Computed values

| Formula | Symmetry | Theory | Magnetization M [μB/atom] |
|---|---|---|---|
| pyrite-type PdF2 | - | r2SCAN0 | 0.0 |
| RbNa2BiTe3 | P213, no. 198 | r2SCAN+rVV10 | 0.0 |
| Lu4Ir2N | Fd-3m, no. 227 | r²SCAN | 0.0 |
| orthorhombic Ni3Sn2 | - | r²SCAN | 0.0 |
| HfNTe | P2/c, no. 13 | r²SCAN | 0.0 |
| RhZnSb | Fm-3m | r2SCAN+rVV10 | 0.0 |
| Hf2Sb | I4/mmm, no. 139 | r²SCAN | 0.0 |
| Li2Ga2SiTe2S4 | I-42d, no. 122 | r²SCAN | 0.0 |
| CsBaMnCrN4 | Pbcm, no. 57 | r²SCAN | 0.0 |
| Hg3(BF4)2S2 | R-3m, no. 166 | HSE06+D3 | 0.0 |
| antifluorite Rb2Se | Fm-3m | r2SCAN+rVV10 | 0.0 |
| Ce2Os3Si | R-3m | r²SCAN | 0.0 |